{"formula": "orthorhombic Pb₂GeS₃", "sg": "Amm2, No. 38", "xc": "DFT-PBEsol", "formation energy [eV per atom]": -0.43}
{"formula": "tetragonal FeCo₂Ga", "sg": "P4/mmm, No. 123", "xc": "PET-OMat-S (machine-learned potential)", "bulk modulus [GPa]": 178}
{"formula": "triclinic Sr₄As₂ClBr", "sg": "P1̄, No. 2", "case": "P2/m site ordering", "xc": "MACE-MPA-0 (machine-learned potential)", "volume [Å³ per atom]": 33.1}
{"formula": "rhombohedral Pd₄CdO₈", "sg": "R3̄m, No. 166", "xc": "DFT-r2SCAN", "density [g/cm³]": 6.152, "mean distance to the nearest neighbour [Å]": 2.060, "lattice constant a [Å]": 6.168, "lattice constant c [Å]": 16.37, "mean distance from the Cd site to its 6 nearest neighbours [Å]": 2.356}
{"formula": "InAu2Sb", "sg": "P21/m", "case": "P21/m order with 60% unlike pairs", "xc": "DFT-r2SCAN", "density [g/cm³]": 11.89, "mean distance to the nearest neighbour [Å]": 2.810}
{"formula": "GaAl3BN5", "sg": "R3m", "case": "on the lattice of InAl3BN5", "xc": "DFT-HSE06", "mean distance to the nearest neighbour [Å]": 1.834, "mean distance from the Ga site to its 4 nearest neighbours [Å]": 1.954}
{"formula": "rhombohedral Ga₄N₂PSb", "sg": "R3m, No. 160", "xc": "r2SCAN+rVV10", "volume [Å³ per atom]": 17.2}
{"formula": "rhombohedral Ti₂GeN", "sg": "R3̄m, No. 166", "xc": "r2SCAN+SOC", "calculated band gap [eV]": 0.00}